First-principles data

[harmonic transition-state theory on rev-vdW-DF2] dissociation of adsorbed HCOOH into CHOH* and O* on Ru(0001) carrying 0.6 p-cymene per nm², 1.59 nm² cell, cymene: p-cymene (remark: this method missed its lab check on clean surfaces' barriers): log10 of the forward rate constant in s⁻¹ at 200 °C = 7.0, log10 of the forward rate constant in s⁻¹ at 300 °C = 7.9, log10 of the forward rate constant in s⁻¹ at 400 °C = 8.5